First-principles data

PBEsol run on cubic HfIn₃N₄ (space group Pm3̄m, No. 221), +1.6% (110) biaxial strain (remark: without LO-TO splitting) finished: highest Γ-point phonon frequency = 468 1/cm
HSE06 run on monoclinic MgZn₃S₂Te₂ (space group C2, No. 5), [100] axis strained by +1.6%, remaining dimensions unchanged (remark: without LO-TO splitting) finished: highest Γ-point phonon frequency = 337 1/cm
r2SCAN run on tetragonal BeAg₂SnTe₄ (space group I4̄2m, No. 121) finished: DOS near EF (about ±0.4 eV) = 0.186 states/eV per atom, highest Gamma-point phonon wavenumber of the calculated cell = 441.4 1/cm
r2SCAN run on cubic MgRuCuSn (space group F4̄3m, No. 216) finished: DOS near EF (about ±0.2 eV) = 0.479 states/eV per atom, mean Fermi velocity ⟨vF⟩ = 6.283 10⁵ m/s, free-carrier plasma energy averaged over all directions = 5.953 eV, mean ρ0 × λ over crystal directions = 9.783 10⁻¹⁶ Ω m²